O-covered Mo(110) (0.50 ML, threefold sites, 2×1), surface Mo atom (bonded to O and 10 Mo, and to C and O of the adsorbate; 1.1 Å below the adsorbate-free surface's top heavy atom; one of 3 alike) beside intact adsorbed tricarbonyl(1,3-cyclohexadiene)ruthenium, coverage 0.89 per nm² / PBEsol ΔSCF on r2SCAN+rVV10 geometries (remark: its lab check passed, but had no case like this; a bond of the surface opens) / core-level Mo 3d5/2 binding energy (from the Fermi level, calibrated to one measured line) 228.12 eV / core-level Mo 3d5/2 binding-energy shift (relative to the substrate's own line) 0.22 eV